* CsKTe [R-3m]: PBEsol (remark: doubtful) mh* (harmonic average over directions) 3.361 m_0
* YCuSe2 [C2/m], on the lattice of ScCuSe2: SCAN0 computed bandgap energy 2.36 eV
* MgIn2GeN4 [I-4]: PBEsol mh* (harmonic average over directions) 0.330 m_0, G_VRH 67.67 GPa, isotropic Young's modulus in the Voigt–Reuss–Hill (VRH) scheme 175.7 GPa, elastic stiffness c11 194.1 GPa, elastic stiffness c12 121.8 GPa
* rock-salt MgSe [Fm-3m], +3.6% uniaxial strain along [001]: r2SCAN lowest Γ-point phonon frequency excluding acoustic modes (imaginary reported as negative) 102.3 1/cm, relative permittivity εr (electronic contribution, averaged over directions) 5.755, directionally averaged long-wavelength refractive index 2.399, birefringence n∥ − n⊥ relative to the optic axis 0.024; vs observed: unstrained MgSe (rock salt, Fm-3m): refractive index 2.44 (at 589 nm); unstrained MgSe (rock-salt, Fm-3m): electronic permittivity 5.95
* As2O3 [P31c], at 5 GPa: HISS computed bandgap energy 4.27 eV; vs observed: As2O3 (monoclinic, P21/c) at ambient pressure: band gap 4.0 eV
* Sc2SbS [R-3m]: PBEsol Debye temperature (elastic) 386.6 K
* PdRhIn2 [P4/mmm]: HISS density of states N(E) averaged over approximately EF ± 0.2 eV 0.359 states/eV per atom, Fermi velocity averaged over the Fermi surface 6.644 10⁵ m/s
* YNi3Ag2 [P6/mmm]: PBEsol atomic volume 15.5 Å³ per atom
* SnGeO4 [I-4m2], +2% biaxial strain in the (001) plane: PET-OMAD-S (machine-learned potential) elastic strain energy 6.930 meV per atom, direction-averaged in-plane stress σip (positive for tension) 4.459 GPa
* CaMn2As2 [P-3m1]: r2SCAN (remark: not the ground state) density of states N(E) averaged over approximately EF ± 0.2 eV 0.287 states/eV per atom, degree of spin polarisation around EF -52.14 %, largest local magnetic moment (spin contribution) 4.454 μB
* CdPbS2 [P4/mmm]: vdW-DF-cx (remark: without LO-TO splitting) highest-frequency Γ mode without LO–TO splitting 192 1/cm
* VTe2 [P-3m1]: rVV10 (remark: without LO-TO splitting) highest-frequency Γ mode without LO–TO splitting 248 1/cm
* ordered W0.5Mo0.5S1.75Se0.25 [P3m1], -1.5% biaxial strain in the (0001) plane: r²SCAN+D3(BJ) strain along the (0001) plane normal 0.578 %
* TiS [P-6m2]: GFN1-xTB (tight binding) density of states N(E) averaged over approximately EF ± 0.2 eV 2.123 states/eV per atom, Fermi velocity averaged over the Fermi surface 0.600 10⁵ m/s
* Ba2CuPdGe6 [Amm2]: r2SCAN ΔHf -0.48 eV atom⁻¹
* IrNi7 [Fm-3m]: LDA (VWN) density of states N(E) averaged over approximately EF ± 0.2 eV 1.881 states/eV per atom, degree of spin polarisation around EF -45.71 %, largest local magnetic moment (spin contribution) 0.775 μB